First-principles data

At the DFT-r2SCAN level, a neutral Y-on-Ru antisite (site 2 of 2) in Y5Ru2Au in Fmmm (32-atom cell) shows a density of states within about 0.4 eV of the Fermi level of 0.869 states/eV per atom.
At the DFT-PBEsol level, the point defect Co_Ni in RhNiSi₂ in No. 99 (1 of 8 replaced) shows a density of states within about 0.4 eV of the Fermi level of 0.446 states/eV per atom.
At the DFT-PBEsol level, Sb substituting for Nb in Na2NbF6 in P42/mnm (1 in 4) shows a density of states within about 0.4 eV of the Fermi level of 0.687 states/eV per atom.
According to DFT-r2SCAN, HfZr₂PtAu₂Al₃ in No. 38 has a density of states within about 0.4 eV of the Fermi level of 0.365 states/eV per atom.
According to DFT-PBEsol, the point defect Sb_Pd⁰ (site 1 of 4) in Nb₂Pd₉Sb in No. 123 (calculated in a cell of 24 atoms) has a density of states within about 0.4 eV of the Fermi level of 0.663 states/eV per atom.
At the PBEsol+U level, the point defect Ta_Zr (14-fold site) in κ-Zr₉Mo₄O₃ (1 of 18 replaced) shows a density of states within about 0.4 eV of the Fermi level of 0.690 states/eV per atom.
At the DFT-r2SCAN level, Au substituting for Pd (site 2 of 2) in Pd2NiAg3Sn2 in Pm (1 in 8) shows a density of states within about 0.4 eV of the Fermi level of 0.451 states/eV per atom.
According to vdW-DF3-opt2, Y₃Pt₂Ni in No. 11 has a density of states within about 0.4 eV of the Fermi level of 0.655 states/eV per atom.
At the rev-vdW-DF2 level, the point defect Bi_Te (next to 2 Ge, 3 In and 1 Sn) in In₂SnGeTe₄ in No. 10 (4.17% Bi substitution) shows a density of states within about 0.4 eV of the Fermi level of 0.431 states/eV per atom.
At the HSE06+D3(BJ) level, the point defect Va_Se⁰ (next to 1 Sn, 1 Ti and 1 Zr) in ZrTi₂SnSe₈ in No. 12 (calculated in a cell of 36 atoms) shows a density of states within about 0.4 eV of the Fermi level of 0.062 states/eV per atom.
According to DFT-PBEsol, VMoN₂ in No. 25 has a density of states within about 0.4 eV of the Fermi level of 0.450 states/eV per atom and an energy of mixing from MoN and VN in the P-6m2 structure of -21.84 meV/atom.
According to DFT-HSE06, Te substituting for Se in Y4AsSe3 in Pm-3m (1 in 12) has a density of states within about 0.4 eV of the Fermi level of 0.388 states/eV per atom.
According to DFT-r2SCAN, the point defect Cd_Cu (site 3 of 3) in Ni₆Cu₅Al in No. 71 (1 of 15 replaced) has a density of states within about 0.4 eV of the Fermi level of 0.959 states/eV per atom.
According to r2SCAN+rVV10, the point defect Va_Co⁰ (next to 4 Ge) in Ca₂Co₄Ge₃P in No. 99 (calculated in a cell of 40 atoms) has a density of states within about 0.4 eV of the Fermi level of 0.515 states/eV per atom, a spin polarisation near the Fermi level of 13.45 %, a net spin moment of the cell of 3.519 μB and a largest spin moment on one atom of 0.655 μB.
At the rSCAN level, the point defect Snᵢ⁰ in tin sesquiselenide (Sn₂Se₃) in No. 166 (calculated in a cell of 35 atoms) shows a density of states within about 0.4 eV of the Fermi level of 0.422 states/eV per atom.
According to DFT-PBEsol, Y₃GeC in No. 63 has a density of states within about 0.4 eV of the Fermi level of 0.763 states/eV per atom, a shear modulus (Hill average) of 48.83 GPa, a Young's modulus (Hill average) of 122.0 GPa, a Poisson's ratio (Hill average) of 0.249, a longitudinal speed of sound in a polycrystal of 5.183 km/s and a transverse speed of sound in a polycrystal of 2.994 km/s.
According to r2SCAN-L, Cd substituting for In in Ti2InN in P63/mmc (1 in 8) has a density of states within about 0.4 eV of the Fermi level of 0.537 states/eV per atom.
At the rSCAN level, the point defect Zr_Bi⁰ in Zr₂BiO₂ in No. 139 (calculated in a cell of 25 atoms) shows a density of states within about 0.4 eV of the Fermi level of 0.418 states/eV per atom.
According to DFT (LDA), CaZn₃Ga in No. 107 has a density of states within about 0.4 eV of the Fermi level of 0.400 states/eV per atom.
At the r2SCAN+rVV10 level, Ni substituting for Co in Co2AlSi2 in P-3m1 (1 in 18) shows a density of states within about 0.4 eV of the Fermi level of 0.292 states/eV per atom.
At the r2SCAN+rVV10 level, the point defect Si_Ru⁰ in MgRuSi₄ in No. 69 (calculated in a cell of 24 atoms) shows a density of states within about 0.4 eV of the Fermi level of 0.315 states/eV per atom.
At the rVV10 level, the point defect Au_Co (site 5 of 5) in Ru₂Co₅Cu₅ in No. 156 (20% Au substitution) shows a density of states within about 0.4 eV of the Fermi level of 0.891 states/eV per atom, a spin polarisation near the Fermi level of -21.10 %, a net spin moment of the cell of 5.41 μB and a largest spin moment on one atom of 1.632 μB.
According to LDA (VWN), the point defect Mo_Rh⁰ in Zr₂MoRh in No. 225 (calculated in a cell of 32 atoms) (remark: doubtful) has a density of states within about 0.4 eV of the Fermi level of 0.889 states/eV per atom.
At the DFT-HSE06 level, the point defect Pd_V in Ti₂VO₆ in No. 21 (1 of 4 replaced) shows a density of states within about 0.4 eV of the Fermi level of 0.000 states/eV per atom, a net spin moment of the cell of 1 μB and a largest spin moment on one atom of 0.756 μB.
At the DFT-PBEsol level, the point defect Pt_Cu in Y₂AuCuSi₂ in No. 187 (1 of 4 replaced) shows a density of states within about 0.4 eV of the Fermi level of 0.448 states/eV per atom.
According to DFT-r2SCAN, the point defect Va_Ba⁰ in Ba₂Pt₆GaGe in No. 166 (calculated in a cell of 30 atoms) has a density of states within about 0.4 eV of the Fermi level of 0.337 states/eV per atom.
At the r2SCAN+rVV10 level, Ba₂Cu₃O₅ in No. 12 shows a density of states within about 0.4 eV of the Fermi level of 0.304 states/eV per atom.
According to optB88-vdW, the point defect Te_P (site 2 of 3) in In₆N₂P₃Sb in No. 6 (1 of 6 replaced) has a density of states within about 0.4 eV of the Fermi level of 0.162 states/eV per atom.
At the DFT-HSE06 level, Ca₂Au₃Bi in No. 191 (remark: doubtful) shows a density of states within about 0.4 eV of the Fermi level of 0.300 states/eV per atom.
According to DFT-r2SCAN, the point defect Va_Cr⁰ (site 1 of 4) in Ta₃Cr₈Ga in No. 156 (calculated in a cell of 36 atoms) has a density of states within about 0.4 eV of the Fermi level of 0.774 states/eV per atom.
At the HISS level, the point defect Hᵢ⁰ in Sn₄S₅ in No. 87 (calculated in a cell of 36 atoms) shows a density of states within about 0.4 eV of the Fermi level of 0.289 states/eV per atom.
According to LDA (VWN), SrRh₃Zn₂ in No. 191 has a density of states within about 0.4 eV of the Fermi level of 1.078 states/eV per atom.